Calculated properties

SOGGA gives Sn_As (site 3 of 3) in trigonal Al₆P₂As₃Sb in P3m1 (1 in 9) (remark: doubtful) a net spin magnetisation per cell of 0.218 Bohr magnetons and a maximum local spin moment of 0.033 Bohr magnetons.
PBEsol predicts that W substituting for Nb in Cr2TaNbC4 in R-3m (1 in 4) (remark: doubtful: the cells may differ in a second way, such as a distortion that only some of them made, so their differences needn't come from the stated change) has a net spin magnetisation per cell of 12.28 Bohr magnetons.
LDA gives v_Sn⁰ (site 2 of 2) in orthorhombic MgSnO₂ in Fmm2 (36-atom cell) a net spin magnetisation per cell of 0.007 Bohr magnetons and a maximum local spin moment of 0.001 Bohr magnetons.
r²SCAN+D3(BJ) gives La substituting for Sr in SrHOI in C2/m (1 in 8) a net spin magnetisation per cell of 1 Bohr magnetons and a maximum local spin moment of 0.280 Bohr magnetons.
PBEsol predicts that Y_Ca in melilite-type Ca₂CoSi₂O₇ (1 in 8) has a net spin magnetisation per cell of 11 Bohr magnetons and a maximum local spin moment of 2.258 Bohr magnetons.
SCAN+rVV10 predicts that Ge substituting for N in SiC2N4 in Pn-3m (1 in 16) has a net spin magnetisation per cell of 1 Bohr magnetons and a maximum local spin moment of 0.341 Bohr magnetons.
PBEsol+SOC predicts that Te substituting for Zn (6-fold site) in Zn2TiO4 in P4322 (1 in 8) (remark: doubtful: the moment doesn't fit the electron count, so bands are partly filled on this k-mesh) has a net spin magnetisation per cell of 1.887 Bohr magnetons, a maximum local spin moment of 0.647 Bohr magnetons and a largest single-atom μ_orb (magnitude) of 0.021 Bohr magnetons.
PBEsol predicts that Hᵢ⁰ in trigonal BaSbAsO₆ in P312 (27-atom cell) has a net spin magnetisation per cell of 1 Bohr magnetons and a maximum local spin moment of 0.174 Bohr magnetons.
PBEsol+D3(BJ) gives K_Sr (8-fold site) in β-Sr₂SiO₄ in P2₁/c (1 in 8) a net spin magnetisation per cell of 0.996 Bohr magnetons and a maximum local spin moment of 0.364 Bohr magnetons.
LDA predicts that Be_Li in α-Li₂O (1 in 32) (remark: doubtful: the moment doesn't fit the electron count, so bands are partly filled on this k-mesh) has a net spin magnetisation per cell of 0.703 Bohr magnetons and a maximum local spin moment of 0.007 Bohr magnetons.
r²SCAN+rVV10 predicts that v_Tl⁰ in rhombohedral TlSnCl₃ in R3̄ (30-atom cell) has a net spin magnetisation per cell of 1 Bohr magnetons and a maximum local spin moment of 0.243 Bohr magnetons.
PBEsol gives a neutral F vacancy in RbClF in I4/mmm (30-atom cell) a net spin magnetisation per cell of 1 Bohr magnetons and a maximum local spin moment of 0.442 Bohr magnetons.